| formula | system | functional | remark | result |
|---|---|---|---|---|
| amorphous In-Ga oxide (In:Ga = 1:2) | O atom (neighbours In at 1.99 Å (which has 4 O), In at 2.02 Å (5 O), Ga at 2.05 Å (5 O); 2.85 Å from the defect) at an O vacancy (charge +2; the missing O was bonded to 1 In and 2 Ga; nearest metals Ga at 2.4 Å, In at 2.5 Å, Ga at 2.5 Å, In at 3.1 Å and Ga at 3.6 Å) | LAK on r2SCAN geometries | such values missed their lab check; a learned potential made the glass; includes a lasting rearrangement of the glass | electric quadrupole coupling constant C_Q of the O-17 nucleus 4.83 MHz; electric field gradient asymmetry parameter 0.59 |
| (2×2)-O_fcc/Ir(111) at θ_O = 0.25 | O atom (bonded to H and C; donating an H bond to O) of intact adsorbed EtCOOH, adsorbed at an areal density of 0.98/nm² | RPBE ΔSCF on r2SCAN+rVV10 geometries | not checked against measurements; at best metastable, as a reacted form is lower | core-level O 1s binding-energy shift (relative to O bonded to H and C in gaseous EtCOOH, after adding the adsorbate-free surface's work function) -1.29 eV |
| bimolecular gas-phase exchange SiH(CH2CH3)(CH3)2 + Zn(C2H5)2 → SiH(CH2CH3)2(CH3) + Zn(C2H5)(CH3) | - | PBE0-D3(BJ)//ωB97X-D3(BJ) | not checked against measurements | activation enthalpy ΔH‡ at 298 K for the singlet pathway from isolated reactants 175.1 kJ/mol |
| cubic gallium arsenide | B_i defect, charge state -1, free-carrier scattering neglected, defect concentration 1 × 10²⁰ cm⁻³ | r2SCAN + T-matrix and Boltzmann transport | this method missed its lab check on dopants that give free carriers; the defect's scattering is probably a little low | reduction in lattice thermal conductivity at 300 K 64 %; defect-induced thermal resistivity at 300 K 41 m K/kW |
| bare Ni(111) | ordered monolayer of the carboxylic acid C7H5F9O2 (R-COOH → RCOO* + ½ H2, R = 1H,1H,2H,2H-perfluorohexyl), 2.75 molecules per nm², 1 per cell | BEEF-vdW on rev-vdW-DF2 geometries | not checked against measurements | per-molecule reaction energy ΔEr (from the uncoated surface and gaseous reactant, ΔEr < 0 favorable) -0.99 eV; work function of the bare surface 5.27 eV |
| Au_Si–H complex near the interface of HfO2/SiO2 on Si0.75Ge0.25(001) strained to Si | 3.0 Å deep in Si0.75Ge0.25, from interface 1 at its top (001) face bordering SiO2 | hybrid DFT (HSE06) | one site in one model; not checked against measurements | H binding energy (positive if bound) relative to interstitial H 6.6 Å into Si0.75Ge0.25, Fermi level at the Si0.75Ge0.25 VBM 0.97 eV; energy to release H into an interstitial site 6.6 Å into Si0.75Ge0.25, Fermi level mid-gap in Si0.75Ge0.25 1.21 eV; dissociation energy to interstitial H 6.6 Å inside the Si0.75Ge0.25, Fermi level at the bottom of the Si0.75Ge0.25 conduction band 0.76 eV |
| F⁻-induced Ge–O bond scission in the GeO2 model cluster Ge(OGeH3)2(OH)-OGeH3 in water | 3 additional explicit H₂O, etchant at 1 mol L⁻¹, associative reaction path | B3LYP-D4/C-PCM | this method missed its lab check | Gibbs free energy at 25 °C of the upper point relative to the lower point (points taken from the ωB97M-V barrier) 76.4 kJ/mol |
| Ru(0001), with a full layer of H in fcc hollows | S atom (in a molecule with no bond to the surface; bonded to H and C) of intact adsorbed PhSH, coverage 0.99 per nm² | PBEsol ΔSCF on r2SCAN+rVV10 geometries | its lab check passed, but had no case like this; a charge-transfer final state, so the main line may lie higher | BE(S 2p3/2) relative to the Fermi edge with single-line experimental calibration 163.31 eV |